DFT results

- GaAl2Sb3 (space group I-4m2): PBE0 calculated energy gap 2.05 eV
- trigonal BaGa₂H₂ (space group P3̄m1), -1.5% uniaxial strain parallel to [0001]: PET-MAD-S 1.6 (machine-learned potential) lowest q = 0 optical phonon frequency ν_opt (minus sign if imaginary) 101.0 cm^-1
- orthorhombic CGeSiSn (space group Pmm2), at a pressure of 10 GPa: PBEsol+D3(BJ) calculated energy gap 0.00 eV
- orthorhombic MoS₈TaW₂ (space group Pmm2): GFN1-xTB (tight binding) near-Fermi-level density of states (DOS, window half-width ≈ 0.4 eV) 0.375 states/eV per atom
- Li2CrO4 (space group Cmcm): r2SCAN (remark: without LO-TO splitting) ω_max(Γ) 971 cm^-1
- monoclinic ordered Sn₀.₁Si₀.₄Ge₀.₅ (space group Cm): GFN1-xTB (tight binding) (remark: without LO-TO splitting) ω_max(Γ) 345 cm^-1
- trigonal ordered Hg₀.₅Zn₀.₅Se (space group P3m1), P3m1 site ordering, fraction of unlike pairs = 38%: r2SCAN V/N 26.1 Å³ per atom
- orthorhombic Ge₂Si₃Sn (space group Imm2): r2SCAN (remark: doubtful: the gap is so narrow that the bands may be inverted) effective mass of electrons 0.16 m_0
- orthorhombic AsO₄Ta (space group Pnna): SevenNet-0 (machine-learned potential) ΔHf -2.15 eV atom⁻¹
- MnFe2Ni9 (space group P-3m1), -1.5% biaxial strain in the (0001) plane: MEAM (force field) V/N 11.0 Å³ per atom
- tetragonal ordered Hf₀.₂Zr₀.₈N (space group I4/m), -1% uniaxial strain parallel to [001]: PBEsol mean transverse normal strain 0.146 %
- Zn2Bi (space group P6/mmm): PBE density 8.543 g cm⁻³, mean NN distance 2.764 Å, a-axis length 4.398 Å, c 3.943 Å, mean distance between the zinc site and the 11 closest atoms 3.163 Å